Calculations on a superlattice of alternating (100) layers of anatase TiO2 and ZrO2 (3 and 1 cation planes in turn, stress-free, space group P21/m) with DFT-PBEsol (remark: not checked against measurements) yield a softest optical mode frequency at Γ (48 atoms per cell, LO-TO splitting not included) of 36 cm^-1 and a maximum zone-center optical frequency ω_max for the 48-atom cell excluding LO-TO splitting of 829 cm^-1.
With DFT-PBEsol, we obtain for a rocksalt-structured MgO/CaO superlattice with (111) interfaces (2 and 2 cation planes in turn, stress-free, space group R-3m) (remark: not checked against measurements) a softest optical mode frequency at Γ (32 atoms per cell, LO-TO splitting not included) of 147 cm^-1 and a maximum zone-center optical frequency ω_max for the 32-atom cell excluding LO-TO splitting of 593 cm^-1.
Calculations on rock-salt MgO with 1 Sc for Mg and 1 N for O in 16 formula units (lowest arrangement found, stress-free, space group I4mm) with DFT-PBEsol (remark: not checked against measurements) yield a softest optical mode frequency at Γ (32 atoms per cell, LO-TO splitting not included) of 230 cm^-1 and a maximum zone-center optical frequency ω_max for the 32-atom cell excluding LO-TO splitting of 701 cm^-1.
With DFT-PBEsol, we obtain for rock-salt MgO with 12 Be for Mg in 16 formula units (lowest arrangement found, stress-free, space group C2/m) (remark: not checked against measurements; the rock-salt cell is probably only metastable; the structure is a saddle, not a minimum; a negative frequency is imaginary) a softest optical mode frequency at Γ (32 atoms per cell, LO-TO splitting not included) of -231 cm^-1 and a maximum zone-center optical frequency ω_max for the 32-atom cell excluding LO-TO splitting of 885 cm^-1.
Calculations on perovskite SrTiO3 with 6 Ba for Sr and 6 Zr for Ti in 8 formula units (one quasi-random cell, stress-free, space group Cm) with DFT-PBEsol (remark: not checked against measurements) yield a softest optical mode frequency at Γ (40 atoms per cell, LO-TO splitting not included) of 54 cm^-1 and a maximum zone-center optical frequency ω_max for the 40-atom cell excluding LO-TO splitting of 796 cm^-1.
With DFT-PBEsol, we obtain for a (110) superlattice of perovskite SrTiO3 and CaTiO3 (1 and 3 cation planes in turn, stress-free, space group Pcc2) (remark: not checked against measurements) a softest optical mode frequency at Γ (80 atoms per cell, LO-TO splitting not included) of 74 cm^-1 and a maximum zone-center optical frequency ω_max for the 80-atom cell excluding LO-TO splitting of 810 cm^-1.
Calculations on Ba-deficient BaZrO3 perovskite (1 Ba vacancy and 2 H on interstitial sites per 8 f.u.) (lowest arrangement found, stress-free, space group Pmm2) with DFT-PBEsol (remark: not checked against measurements) yield a softest optical mode frequency at Γ (41 atoms per cell, LO-TO splitting not included) of 61 cm^-1 and a maximum zone-center optical frequency ω_max for the 41-atom cell excluding LO-TO splitting of 3601 cm^-1.
Calculations on a cell of 16 BaO formula units in the NaCl structure with 2 Ca substituting for Ba (one quasi-random cell, stress-free, space group Fmm2) with DFT-PBEsol (remark: not checked against measurements) yield a softest optical mode frequency at Γ (32 atoms per cell, LO-TO splitting not included) of 26 cm^-1 and a maximum zone-center optical frequency ω_max for the 32-atom cell excluding LO-TO splitting of 385 cm^-1.